DFT results

Sr₃NiCu₂ (space group Pnma, no. 62); DFT (r2SCAN); compression modulus 30 GPa
CsLiWO₄ (cesium lithium tungstate) (space group Cc, no. 9); DFT (r2SCAN); magnetic moment 0.00 μ_B/atom
wurtzite indium nitride (space group P6₃mc, no. 186), (202̄1)-oriented surface; DFT (r2SCAN); surface energy γ 1.73 J m-2
CsSc₄FeOsTe₂ (space group Pmm2, no. 25); DFT (r2SCAN); γ (most stable face and termination) 0.27 J m-2
Y2Si3O3N4 (space group P21); r2SCAN+U, at the ground state's structure; predicted Ce³⁺ 5d level position below the host CBM 0.68 eV
Mg₃Ga₂Te₄O₁₈ (space group R32, no. 155); DFT (r2SCAN); ρ 5.58 g/cm³; decomposition energy ΔE_d (compound minus competing phases) 47 meV/atom; cohesive energy 4.32 eV atom⁻¹
Tl₂Ga₂Se₃S (space group Fmm2, no. 42); DFT (r2SCAN); heat of formation -0.69 eV atom⁻¹
Ba₂AlSbS₂ (space group Pnma, no. 62), (001)-oriented surface; DFT (r2SCAN); ionisation energy 2.95 eV
Sc₅O₂ (space group C2/c, no. 15); DFT (r2SCAN); ρ 3.64 g/cm³; decomposition energy ΔE_d (compound minus competing phases) 47 meV/atom; cohesive energy 5.48 eV atom⁻¹; DOS(E_F) 0.17 per eV per atom
VCu (space group P4/nmm, no. 129); DFT (r2SCAN); cell volume per atom 12.6 Å^3/atom
Tl₄WO₅ (space group P4/n, no. 85); DFT (r2SCAN); cell volume per atom 18.2 Å^3/atom
Y2Zr4C5ClF (space group R3m); r2SCAN+rVV10; cell volume per atom 14.8 Å^3/atom
Rb₁₂Na₅MoBi₆ (space group P6̄2m, no. 189); r2SCAN+rVV10 (remark: the magnetic order is undecided); magnetic moment 0.21 μ_B/atom
SrTiV₂O₈ (space group C2/c, no. 15), NSP calculation; DFT (r2SCAN); ρ 3.55 g/cm³; cohesive energy 6.16 eV atom⁻¹
Hf₂ZrO₆ (space group P2₁/c, no. 14); hybrid DFT (HSE06); calculated band-gap energy 5.45 eV
Sc₇Zr₂N₆ (space group P3̄1m, no. 162), (101̄3)-oriented surface; r2SCAN+rVV10; work function 3.58 eV
Zn₂GeSe₄ (space group I4̄, no. 82); r2SCAN+rVV10; modulus of elasticity in shear 28 GPa; modulus of elasticity 70 GPa
HfTi4N6 (space group Cmcm); DFT (r2SCAN); modulus of elasticity in shear 169 GPa; modulus of elasticity 419 GPa
Ba₂FeS₄ (space group P2₁/m, no. 11); r2SCAN+rVV10; heat of formation -1.63 eV atom⁻¹
tetragonal PbTiO3 (space group P4mm); the study of doping limits (r2SCAN, against HSE06's band edges); Fermi-level limit for hole doping, measured upward from the top of the valence band 0.24 eV; E_CBM − E_pin for n-type doping 0.54 eV
Pt₂BiSb (space group P6̄m2, no. 187), (112̄0)-oriented surface, slab: large; RPBE; RPBE adsorption energy of H -0.08 eV
CuScTi10O22 (space group C2/m); r2SCAN+U; calculated E_g (direct) 1.34 eV
KIrGe (space group P4/nmm), (001) surface; DFT (r2SCAN); work function 1.53 eV
RePt₂ (space group P3̄m1, no. 164); r2SCAN+rVV10; magnetic moment 0.00 μ_B/atom
Mg₃NF₃ (space group Pm3̄m, no. 221); hybrid DFT (HSE06); calculated band-gap energy 5.41 eV
Cu₂Ge₂Te₃ (space group R3̄m, no. 166), (0001)-oriented surface; DFT (r2SCAN); ionisation energy 4.75 eV
Ta3Ru8Al7 (space group Cmmm); DFT (r2SCAN); magnetic moment 0.00 μ_B/atom
TiHg₃ (space group Cmcm, no. 63); DFT (r2SCAN); heat of formation 0.05 eV atom⁻¹
La₂CrO₆ (space group C2/c, no. 15); r2SCAN+U; magnetic moment 0.00 μ_B/atom
Ag3Mg2AsO6 (space group C2/m); r2SCANh; magnetic moment 0.00 μ_B/atom
Ti₆AgHg (space group Pm3̄, no. 200); r2SCAN+rVV10; compression modulus 127 GPa
Mg₂Zr₅O₁₂ (space group P1, no. 1); hybrid DFT (HSE06); calculated E_g (direct) 5.65 eV; calculated E_gap with SO coupling 5.62 eV